We ran r2SCAN on a free-standing 1.17 nm thick (101) film of Ta2Si (I4/mcm) (18 atomic layers, both faces Ta-terminated and cut 0.34 Å above the next Si layer, 300 K, current along [1-1-1], by projection on atomic spheres) and found that its fraction of the ballistic conductance carried by layer 1 from the top (Ta) is 12.4 %, its fraction of the ballistic conductance carried by layer 2 from the top (Si) is 1.3 %, its fraction of the ballistic conductance carried by layer 3 from the top (Ta) is 9.1 %, its fraction of the ballistic conductance carried by layer 4 from the top (Ta) is 5.7 %, its fraction of the ballistic conductance carried by layer 5 from the top (Si) is 0.4 % and its fraction of the ballistic conductance carried by layer 6 from the top (Ta) is 7.3 %.
We ran r2SCAN on a freestanding 2.27 nm (110) film of MoSi2 (I4/mmm, tetragonal) (decomposed using atomic-sphere projections, conduction along [1-1-1] at 300 K, film of 10 atomic planes) and found that its relative contribution of atomic layer 1 from the top (molybdenum and silicon) to the ballistic conductance is 29.8 %, its relative contribution of atomic layer 2 from the top (molybdenum and silicon) to the ballistic conductance is 6.2 %, its relative contribution of atomic layer 3 from the top (molybdenum and silicon) to the ballistic conductance is 5.3 %, its relative contribution of atomic layer 4 from the top (molybdenum and silicon) to the ballistic conductance is 4.6 % and its relative contribution of atomic layer 5 from the top (molybdenum and silicon) to the ballistic conductance is 4.1 %.
When a freestanding 3 nm (010) film of NiSi (Pnma, orthorhombic) (18 layers of atoms, upper face decorated with ordered hydrogen adatoms (3.5 nm⁻²), J ∥ [100], T = 300 K, decomposed by projected weight in spheres around the atoms) is calculated with r2SCAN, the relative contribution of atomic layer 12 from the top (nickel and silicon) to the ballistic conductance is 5.7 %, the relative contribution of atomic layer 13 from the top (nickel and silicon) to the ballistic conductance is 5.6 %, the relative contribution of atomic layer 14 from the top (nickel and silicon) to the ballistic conductance is 5.4 %, the relative contribution of atomic layer 15 from the top (nickel and silicon) to the ballistic conductance is 5.3 %, the relative contribution of atomic layer 16 from the top (nickel and silicon) to the ballistic conductance is 5.3 % and the relative contribution of atomic layer 17 from the top (nickel and silicon) to the ballistic conductance is 5.6 %.
We ran r2SCAN on a free-standing 1.15 nm diameter [2-1-10] nanowire of Ni2Al3 (P-3m1) (31 atoms per repeat, as Al19Ni12, 300 K, current along the wire, by projection on atomic spheres) and found that its ballistic conductance fraction at undercoordinated sites is 67.0 %.